According to HSE06 hybrid DFT, Sr2Bi2O4BrCl in Pm has a calculated band gap Eg of 4.69 eV.